{"formula": "Li₃YAs₂ (lithium yttrium arsenide)", "case": "(10-10)-oriented slab, about 11 Å thick (on the ordered crystal's own axes), with Ag for the outermost Li", "xc": "vdW-DF-cx", "electron affinity [eV]": 4.59}
{"formula": "Rb2LiInF6", "sg": "Fm-3m", "case": "K substituting for Rb, 1 in 8", "xc": "DFT (PBEsol)", "substitution energy [eV]": 0.00}
{"formula": "B2NP", "sg": "P-4m2", "case": "(100) surface, 4.3 Å film", "xc": "DFT (LDA)", "remark": "doubtful: it includes the strain energy of another functional's geometry", "surface energy [J/m²]": 2.10}
{"formula": "CaMgCu intermetallic", "sg": "No. 129", "case": "(100)-oriented surface, 12.7 Å film", "xc": "r²SCAN+D3(BJ)", "work function [eV]": 3.24}
{"formula": "Fe₁₁Ge₅ (iron germanide)", "sg": "No. 221", "case": "V_Ge× (site 1 of 3), 32-atom cell", "xc": "DFT (PBEsol)", "density of states within about 0.4 eV of the Fermi level [states/eV per atom]": 1.042, "spin polarisation near the Fermi level [%]": -10.77, "net spin moment of the cell [μB]": 33.51, "largest spin moment on one atom [μB]": 2.576}
{"formula": "Zr₈Au intermetallic", "sg": "No. 139", "case": "(001)-oriented surface, 4.2 Å film", "xc": "DFT (r2SCAN)", "remark": "doubtful", "density of states within about 0.2 eV of the Fermi level [states/eV per atom]": 0.805}
{"formula": "ScPt intermetallic", "case": "(110)-oriented slab, about 14 Å thick, with Ir for the outermost Pt", "xc": "DFT (r2SCAN)", "density of states within about 0.2 eV of the Fermi level [states/eV per atom]": 0.555}
{"formula": "CaLaCuTe₃ (calcium lanthanum copper telluride)", "sg": "No. 63", "xc": "MS0", "calculated widest gap near the Fermi level [eV]": 0.965, "calculated gap between filled and empty levels [eV]": 0.965}
{"formula": "In₃NPSb", "sg": "No. 8", "case": "V_In× (site 5 of 6), 36-atom cell", "xc": "DFT (r2SCAN)", "density of states within about 0.4 eV of the Fermi level [states/eV per atom]": 0.131}
{"formula": "MgCo₅Ga₄ intermetallic", "sg": "No. 123", "case": "(110)-oriented surface, 8.1 Å film", "xc": "DFT (PBEsol)", "mean distance to the nearest neighbour [Å]": 2.416, "distance between the film's outermost nuclei [Å]": 6.723, "shortest distance between two atoms [Å]": 2.308}
{"formula": "HfSnS₂Se₂", "sg": "No. 156", "case": "Ta_Sn (next to 6 Se), 1 in 8", "xc": "rVV10", "remark": "doubtful: the moment doesn't fit the electron count, so bands are partly filled on this k-mesh", "net spin moment of the cell [μB]": 0.556, "largest spin moment on one atom [μB]": 0.136}
{"formula": "Y₂Pd₆P₃ (yttrium palladium phosphide)", "sg": "No. 157", "xc": "SCAN", "density of states within about 0.4 eV of the Fermi level [states/eV per atom]": 0.406}
{"formula": "CaPb4S5", "sg": "I4/m", "case": "neutral Pb interstitial, 30-atom cell", "xc": "DFT (r2SCAN)", "largest shift of a host atom [Å]": 1.326}
{"formula": "orange HgI₂", "sg": "No. 141", "case": "two-dimensional crystal, 1 layer", "xc": "PBEsol+D3(BJ)", "electron affinity [eV]": 4.46}
{"formula": "Hg4ZnSe2Te3", "sg": "R3m", "case": "(11-20) surface, 6.6 Å film", "xc": "DFT (LDA)", "calculated smallest direct gap [eV]": 0.934}
{"formula": "Ni₄Ag₃ intermetallic", "sg": "No. 139", "xc": "DFT (r2SCAN)", "density of states within about 0.4 eV of the Fermi level [states/eV per atom]": 0.838, "spin polarisation near the Fermi level [%]": -65.88, "largest spin moment on one atom [μB]": 0.734}